r²SCAN predicts that quaternary Heusler AlCoFeCr has a partial DOS of Cr 3d states at EF per eV and Cr atom of 0.25, a partial DOS of Fe 3d states at EF per eV and Fe atom of 0.21, a partial DOS of Co 3d states at EF per eV and Co atom of 0.037 and a partial DOS of Al 3p states at EF per eV and Al atom of 0.041.
r²SCAN gives Zn4IrNi2 in #139 a partial DOS of Ni 3d states at EF per eV and Ni atom of 0.51, a partial DOS of Ir 5d states at EF per eV and Ir atom of 0.23 and a partial DOS of Zn 3d states at EF per eV and Zn atom of 0.011.
r2SCAN+rVV10 predicts that Sb2TeSe5 in Cmcm has a partial DOS of Sb 5s states at EF per eV and Sb atom of 0.057, a partial DOS of Sb 5p states at EF per eV and Sb atom of 0.058, a partial DOS of Te 5s states at EF per eV and Te atom of 0.012, a partial DOS of Te 5p states at EF per eV and Te atom of 0.20 and a partial DOS of Se 4p states at EF per eV and Se atom of 0.16.
r²SCAN gives SnAlPd6 in #123 a partial DOS of Pd 4d states at EF per eV and Pd atom of 0.66, a partial DOS of Al 3p states at EF per eV and Al atom of 0.16, a partial DOS of Sn 5s states at EF per eV and Sn atom of 0.14 and a partial DOS of Sn 5p states at EF per eV and Sn atom of 0.24.